Simulation summary

| Crystal | System | Functional | Remark | Activation energy for motion of an equal area of pristine domain wall [eV] |
|---|---|---|---|---|
| 180° domain wall on (010) in ferroelectric orthorhombic Pca2_1 HfO2 with Al substituted for Hf at the wall | tetragonal mode in phase across the wall, in-register polar layers, -1 charge state, defect position (0, 0, 0) in nonpolar parent cell units, one defect every 53 Å² of wall, non-crossing wall motion (O within its cation tetrahedron) | r²SCAN on r²SCAN+rVV10 geometries | not checked against measurements | 0.282 |